MgYLu2O [P4/mmm] was studied in PBEsol, where its ΔE_f equals -1.20 eV atom⁻¹.
Within HSE06, LaPdP [P-6m2] (remark: doubtful: it includes the strain energy of another functional's geometry) is found to have a ΔE_f of -1.52 eV atom⁻¹.
TiSiC2 [P-4m2] was studied in SCAN+rVV10, where its ΔE_f equals -0.16 eV atom⁻¹.
Within LDA, BaMgPt2Si [I-4m2] is found to have a ΔE_f of -0.78 eV atom⁻¹.
LaZnGa [P6_3/mmc] was studied in HSE06, where its ΔE_f equals -0.61 eV atom⁻¹.
LaAgCdAs2 [P3m1] was studied in SCAN+rVV10, where its ΔE_f equals -0.78 eV atom⁻¹.
Within optB86b-vdW, TiSiO4 [Pnc2] is found to have a ΔE_f of -3.02 eV atom⁻¹.
BaAg2 [P6/mmm] was studied in mBEEF, where its ΔE_f equals -0.39 eV atom⁻¹.
RuIrNiAl3 [P4mm] was studied in r2SCAN-L, where its ΔE_f equals -0.81 eV atom⁻¹.
Zr3In2Ga [P4/mmm] was studied in OFR2, where its ΔE_f equals -0.46 eV atom⁻¹.
ordered SrSe0.5Te0.5 [R-3m] was studied in r2SCAN, where its ΔE_f equals -2.19 eV atom⁻¹.
K4HCl2Br [P2/m] was studied in r2SCAN, where its ΔE_f equals -1.69 eV atom⁻¹.
BaNiRhP2 [I-4m2] was studied in MACE-MPA-0 (machine-learned potential), where its ΔE_f equals -0.86 eV atom⁻¹.
Within AM05, Y2Sc2Ge2N [I4/mmm] (remark: doubtful: it includes the strain energy of another functional's geometry) is found to have a ΔE_f of -1.23 eV atom⁻¹.
Mg3Cu6AlGa2 [C2/m] was studied in PET-OMAD-S (machine-learned potential), where its ΔE_f equals -0.12 eV atom⁻¹.
Within r2SCAN, TiPtAg [I4mm] is found to have a ΔE_f of -0.55 eV atom⁻¹.
TiSnPtS6 [R3] was studied in SevenNet-0+D3(BJ) (machine-learned potential) (remark: doubtful: it relaxed to a cell whose proportions differ from the given one's by over 8%), where its ΔE_f equals -0.78 eV atom⁻¹.
CePdGa6 [P4/mmm] was studied in r2SCAN (remark: doubtful), where its ΔE_f equals -0.55 eV atom⁻¹.
MgGeSbAsO8 [Cm] was studied in r2SCAN+rVV10, where its ΔE_f equals -1.71 eV atom⁻¹.
Sc4S3O5 [Cm] was studied in r2SCAN, where its ΔE_f equals -2.62 eV atom⁻¹.
Au3Ag [Cmmm] was studied in r2SCAN, where its ΔE_f equals -0.05 eV atom⁻¹.
Pt2NiGa [P4/mmm] was studied in r2SCAN, where its ΔE_f equals -0.47 eV atom⁻¹.
Within rMS-RPBEl, ordered AuIn0.5Ga0.5Se2 [I-42m] is found to have a ΔE_f of -0.21 eV atom⁻¹.
SrAg5 [P6/mmm] was studied in PET-OMat-S (machine-learned potential), where its ΔE_f equals -0.20 eV atom⁻¹.